Calculated properties

Within r²SCAN+rVV10, Ti adatom, S side, on free-standing monolayer Janus 2H-MoSSe (remark: such values missed their lab check) is found to have an ε(2+/+) − Ev of 0.21 eV, an Ec − ε(2+/+) of 1.46 eV, a Fermi-level position of the +2/+1 charge-state transition, with the vacuum level as zero of -5.67 eV, an ε(+/0) − Ev of 0.67 eV, a donor ionization energy (+/0) of 0.99 eV and a Fermi-level position of the +1/0 charge-state transition, with the vacuum level as zero of -5.21 eV. an isolated pair of neutral Ba and Tl atoms (lowest electronic state found, relative to the separate atoms) was studied in scalar-relativistic ωB97M-V (remark: not checked against measurements), where its interatomic potential at 0.4 Å equals 9419.9 eV, its interatomic potential at 0.45 Å equals 6622.0 eV, its interatomic potential at 0.5 Å equals 4813.8 eV, its interatomic potential at 0.6 Å equals 2679.8 eV, its interatomic potential at 0.7 Å equals 1558.4 eV and its interatomic potential at 0.8 Å equals 954.8 eV. Within ωB97M-V/SMD//B3LYP-D4, the third saddle point along the reaction coordinate for Ti–O cleavage by HF2⁻ in water (TiO2 modeled as a Ti(OH)2F-OTi(OH)3 cluster) (3 further explicit waters, etchant at 1 mol/L, a path on which the metal first binds the new group; at this point: Ti-O breaks) is found to have a WBI(Ti–O_leaving) of 0.07, a q_IAO(central Ti) of 1.62 e and an intrinsic atomic orbital (IAO) charge of the departing oxygen of -0.80 e. the sulfur adatom on unpassivated Ge(100) with dimers buckled in a p(2×2) pattern (areal density of adsorbates: 0.78 nm⁻²) was studied in rev-vdW-DF2//r²SCAN+rVV10 (remark: the same calculation in r2SCAN+rVV10 missed its lab check), where its E_ads (negative for stable adsorption) equals -3.90 eV. gaseous AlMe2Ph (name: dimethyl(phenyl)aluminium) was studied in binary-encounter-Bethe (BEB) theory on Hartree-Fock orbitals with an ωB97M-V threshold (remark: not checked against measurements), where its electron-impact total ionization cross section (TICS) at 70 eV equals 21.6 Å², its electron-impact total ionization cross section (TICS) at 100 eV equals 20.7 Å², its electron-impact total ionization cross section (TICS) at 200 eV equals 16.2 Å², its electron-impact total ionization cross section (TICS) at 500 eV equals 9.36 Å² and its electron-impact total ionization cross section (TICS) at 1000 eV equals 5.64 Å². Ru(0001)-supported Mo2 cluster (lowest-energy isomer identified, without surface reaction) was studied in r²SCAN+rVV10 (remark: this method missed its lab check), where its energy gain per atom on clustering of isolated adatoms (positive if clustering is favourable) equals -0.11 eV, its single-atom removal energy, referenced to an isolated adatom on the surface equals -0.21 eV, its formation energy per atom with respect to bulk metal equals 1.04 eV and its Eb = (E_slab + n E_atom − E_cluster/slab)/n equals 4.95 eV. single potassium adatom on suspended monolayer ZrS2 (1T polytype) without defects was studied in RPBE on r²SCAN+rVV10 geometries (remark: not checked against measurements; may not be converged), where its out-of-plane migration barrier through the layer from the landing site equals 5.56 eV. Within transition-state theory on optB88-vdW//r²SCAN+rVV10, the reaction C3H9OSi* + H* → C3H10OSi at a full inhibitor layer of (diethylamino)trimethylsilane (bound by SiMe3(NEt2) + H* → SiC3H9* + C4H11N; 2.5 per nm²) on amorphous HfO2 with 6.7 OH/nm² (A = 1.19 nm² per cell) (remark: r2SCAN+rVV10 missed its lab check on layers' densities and losses; one patch of a glass that a learned potential made) is found to have a forward Arrhenius activation energy at 250 °C of 1.12 eV, a log10 of the forward rate constant in s⁻¹ at 250 °C of 2.8, a log kb (base 10, backward reaction, s⁻¹) at 250 °C of 11.5, an Arrhenius-form activation energy for release of the gaseous product from the surface at 250 °C of 0.94 eV and a common logarithm of k_des in s⁻¹ for the volatile product at 250 °C of 9.0. Cl substituting for Ni at the Σ3 (112)[1-10] symmetric tilt grain boundary in NiAl with the CsCl structure (substitutional at the most compressed Ni site, one solute per 0.80 nm²) was studied in r²SCAN (remark: not checked against measurements), where its solute segregation energy, referenced to a substitutional site in bulk NiAl (negative values favour segregation) equals 0.35 eV. Within RPBE on rescaled PBEsol geometries, a (335) slab of NiSi2 (fluorite structure, unreconstructed, terrace ending in a whole Si-Ni-Si layer, vicinal to (111), lowest-energy edge termination in PBEsol at midway chemical potentials, whose least coordinated atom is Si with 5 neighbours, stoichiometric) (remark: not checked against measurements) is found to have a γ_surf of 1.05 J/m2. the short-circuited TiC(111)/Pca2_1-Hf0.5Zr0.5O2(001)/TiC(111) heterostructure with each electrode terminated by its Ti plane (8 cation planes thick, ordered alloy, rock-salt TiC strained to fit the film, abrupt single-domain model, polarization counted from cubic fluorite, planes counted from the interface that the polarization points away from) was studied in r²SCAN+rVV10 (remark: not checked against measurements; the film became distorted at an interface), where its Fermi-level density of states of cation layer 1 equals 0.17 per eV per cation, its Fermi-level density of states of cation layer 2 equals 0.013 per eV per cation, its Fermi-level density of states of cation layer 3 equals 0.0017 per eV per cation, its Fermi-level density of states of cation layer 4 equals 0.00064 per eV per cation, its Fermi-level density of states of cation layer 5 equals 0.0028 per eV per cation and its Fermi-level density of states of cation layer 6 equals 0.030 per eV per cation. gaseous RuI(CO) (name: carbonyliodoruthenium) was studied in ωB97M-V//ωB97X-D3(BJ) (remark: a ground state's spin is unsure), where its weight of I-centered 5p orbitals in the vertical-ionization hole orbital equals 80 %, its weight of Ru-centered 4d orbitals in the vertical-ionization hole orbital equals 14 % and its √⟨r²⟩ of the orbital emptied upon vertical ionization equals 2.0 angstrom. gaseous CH2CCFCF2 was studied in ωB97M-V//ωB97X-D3(BJ) (remark: not checked against measurements), where its EA_ad equals 1.45 eV. Within harmonic transition-state theory on RPBE//rev-vdW-DF2, the elementary step N(CH3)2* + O* → CH3NCH2* + OH* on W(110) is found to have a base-10 logarithm of the per-site forward rate constant in s⁻¹ at 200 °C and unit coverages of -1.3, a base-10 logarithm of the per-site forward rate constant in s⁻¹ at 300 °C and unit coverages of 1.1, a base-10 logarithm of the per-site forward rate constant in s⁻¹ at 400 °C and unit coverages of 2.8 and a log10 of the reverse reaction rate per site in s⁻¹ at unit coverages and 300 °C of 4.7. Within HSE06, Ge on Ga's site in free-standing monolayer GaSe (remark: such sites, shapes and spins missed their lab check) is found to have a total spin magnetisation (q = +1) of 0.0 μ_B, a d_min(Ge–Se) in charge state +1 of 2.42 angstrom, a q_Bader(Ge), charge state +1 of 0.66 e, a total spin magnetisation (q = 0) of 1 μ_B, a d_min(Ge–Se) in charge state 0 of 2.48 angstrom and a q_Bader(Ge), charge state 0 of 0.56 e. Within TASK on r²SCAN+rVV10 geometries, a P4mm BaTiO3(001) slab between two RuO2-terminated SrRuO3(001) electrodes held at the same potential (monodomain ferroelectric of 17 cation planes with BaO terminations, biaxially strained by -1%, cubic-perovskite-type SrRuO3 epitaxially strained to it, atomically sharp interfaces) (remark: not checked against measurements; sensitive to spin; a band edge is near the Fermi level in r2SCAN+rVV10, so carriers may spill into the film) is found to have an Ez in the film (+z along the out-of-plane polarization) of -3.4 MV/cm. Within HSE06 ΔSCF, an O atom (bonded to 1 Ga at 1.87 Å, 2 Zn at 2.04 to 2.17 Å and 1 In at 2.17 Å; 3.5 Å from the defect's centre; 4.1 Å into the amorphous InGaZnO4 from the interface) at interstitial H (charge +1; 4.7 Å into the amorphous InGaZnO4 from the interface) in a stack of all-amorphous Al2O3-on-InGaZnO4 stack (remark: atoms' shifts narrowly missed their lab check; one small model of the interface; includes a wider rearrangement of the stack; not converged with the cell's size) is found to have an O 1s core-level shift with respect to the mean binding energy in the interior of a-InGaZnO4 without the defect of 1.07 eV. gaseous Si(OMe)3(OEt) (name: ethoxytrimethoxysilane) was studied in ωB97X-D3(BJ), where its Si Hirshfeld charge equals 0.55 e, its Hirshfeld charge on each methoxy ligand equals -0.14 e and its Hirshfeld partial charge of the ethoxo group equals -0.13 e. Within r²SCAN on HSE06 geometries, a Fe interstitial defect in hexagonal GaN (charge +3, spin 5/2, about C3v symmetry, nucleus: Ga with 4 N at 1.93 to 2.02 Å, 4.21 Å from the atom with the most spin, mean of 3 alike) (remark: the isotropic part lacks core polarization; in a test radical the isotropic part was over 25% off the all-electron value) is found to have an isotropic hyperfine parameter a(⁶⁹Ga) of 1.36 MHz and an anisotropic part (A∥ − a_iso)/2 of the ⁶⁹Ga hyperfine interaction of 0.80 MHz. An O atom (bonded to 3 Ga at 1.84 to 1.95 Å) (the higher in coupling of 2 such) in a-In-Ga-O (cation ratio In:Ga = 1:5) (no defects, quench #2) was studied in r²SCAN with semicore states (remark: such values missed their lab check; a learned potential made the glass), where its ¹⁷O quadrupolar coupling constant C_Q equals 5.00 MHz. polar Pca2₁ Hf0.5Zr0.5O2 containing Sr on 3.12% of cation sites together with compensating O-site vacancies on 1.56% of O sites (single-domain (001) epitaxial film at -1% in-plane biaxial strain, single Zr16Hf15SrO63 SQS, 1 ∥ long axis, 3 ∥ polarization defined relative to the fluorite phase) was studied in LDA (remark: not checked against measurements), where its clamped-film piezoelectric coefficient d33,f along the film normal equals -3.58 pm/V. Within r²SCAN, rocksalt-structured AlN with substitutional Cr at a cation fraction of 25% (no applied stress, one SQS realization with cell contents Al36Cr12N48) (remark: the same calculation in r2SCAN+rVV10 missed its lab check; a structure has almost no gap, so the k-mesh may be too coarse; an electronic state is unsure) is found to have a ΔE vs. wurtzite (B4) of -22.4 meV per formula unit. Within B2GP-PLYP-D3(BJ)//ωB97X-D3(BJ), the gas-phase ion-pair formation e⁻ + BCl3 → BCl2⁺ + Cl⁻ + e⁻ (remark: not checked against measurements) is found to have a thermochemical threshold at 0 K of 8.80 eV. Within transition-state theory on HSE06-D3(BJ)//r²SCAN+rVV10, the etch step (*O)2SiF2 + CHF3(g) → (*O)SiF3 + *OCHF2 (CHF3 breaking the Si-O back bond) on α-quartz SiO2(0001) with a silanol number of 9.7 OH/nm² (all geminal) (simulation cell of 1.44 nm²) (remark: r2SCAN+rVV10 missed its lab check on barriers) is found to have a log10 of the forward rate per vacant site (s⁻¹) from the gas at a reactant partial pressure of 1 Torr and 25 °C of -50.0, a log10 of the forward rate per vacant site (s⁻¹) from the gas at a reactant partial pressure of 1 Torr and 250 °C of -28.5, a log10 of the forward rate per vacant site (s⁻¹) from the gas at a reactant partial pressure of 1 Torr and 600 °C of -16.8, a decadic logarithm of the barrier-crossing rate constant in s⁻¹ from the adsorbed state at 25 °C of -43.7, a decadic logarithm of the barrier-crossing rate constant in s⁻¹ from the adsorbed state at 250 °C of -20.6 and a decadic logarithm of the barrier-crossing rate constant in s⁻¹ from the adsorbed state at 600 °C of -8.3. gaseous ZrCl(OH) (name: chloro(hydroxo)zirconium) was studied in CCSD(T)//ωB97X-D3(BJ) (remark: not checked against measurements; a ground state's spin is unsure; not a one-electron transition, so may not be a spectrum's first strong band), where its vertical ionisation energy (VIE) equals 7.03 eV. Within rev-vdW-DF2, the reaction MoCl* → Mo* + Cl* on Mo(110) is found to have a molybdenum-chlorine distance in the activated complex (bond being broken) of 2.72 angstrom, a magnitude of the TS imaginary frequency with the slab atoms held fixed of 74 cm-1, a net adsorbate charge at the transition state from Bader analysis of -0.51 e and a zero-point energy correction to the forward activation energy of -0.01 eV. B interstitial segregant at the (103)[010] symmetrical tilt grain boundary in C11b-type MoSi2 (Γ = 1/0.99 atoms/nm²) was studied in r²SCAN (remark: not checked against measurements), where its Rice-Wang change in work of separation per solute atom, solute left in its as-cleaved position (negative if embrittling) equals -1.67 eV, its ΔW_sep per unit area, no solute redistribution after cleavage equals -0.27 J/m2 and its EFS^seg (interstitial site in bulk MoSi2, solute unmoved by the cleavage, negative = binding) equals -2.57 eV. A P-for-Si substitution adjacent to a N interstitial defect in 4H-SiC (No. 186) (4H polytype, charge +1, spin 1/2, on the quasi-cubic site of Si, about C1 symmetry, nucleus: C with 4 Si at 1.86 to 1.88 Å, 2.83 Å from the atom with the most spin, mean of 2 alike) was studied in r²SCAN on HSE06 geometries, where its atomic spin population (Voronoi partitioning) equals 0.023 electrons. A Ga atom (bonded to 5 O at 1.85 to 2.19 Å) in amorphous form of InGaZnO4 (no defects, quench #1) was studied in r²SCAN with semicore states (remark: such values missed their lab check; a learned potential made the glass), where its C_Q(⁷¹Ga) equals -9.6 MHz. Within TASK on r²SCAN geometries, InGaZnO4 (R3m) with Ge on 25% of the Zn sites (3.1×10²¹ cm⁻³) (crystal with Ga and Zn in separate layers, periodic array of neutral dopants, at the undoped r2SCAN lattice, no spin-orbit coupling) (remark: not checked against measurements; the valence band edge is ill-defined) is found to have a dopant-induced energy shift of the lowest-lying state split from the valence-band edge of -1.071 eV, a spectral weight of the lowest sublevel of the split valence band edge of 25 %, a dopant-induced energy shift of the second-lowest-lying state split from the valence-band edge of -0.496 eV and a spectral weight carried by the second-lowest component of the split valence band maximum of 44 %. Within optB88-vdW//r²SCAN+rVV10, methoxo(methyl)bis(methylcyclopentadienyl)hafnium adsorbed on AlN(0001), with NH2 on three in four of the top Al atoms and NH3 on the rest (1.00 nm² cell) (remark: not checked against measurements; the polar slab has an unscreened field) is found to have an energy of molecular adsorption, with negative values meaning bound of -1.04 eV. Within transition-state theory on RPBE//r²SCAN+rVV10, the reaction Si2H6(g) → Si2H5* + H* (dissociative adsorption) at the two atoms of one dimer (bare Si and bare Si) on adsorbate-free Si0.25Ge0.75(001)-(2×1) (A = 2.51 nm² per surface cell) (remark: r2SCAN+rVV10 missed its lab check on barriers; one random arrangement of the alloy) is found to have a log10 of the rate in s⁻¹ per unoccupied site for gas-phase reactant at 1 Torr crossing the barrier at 300 °C of -1.8, a log10 of the rate in s⁻¹ per unoccupied site for gas-phase reactant at 1 Torr crossing the barrier at 400 °C of -1.3 and a log10 of the rate in s⁻¹ per unoccupied site for gas-phase reactant at 1 Torr crossing the barrier at 500 °C of -0.9.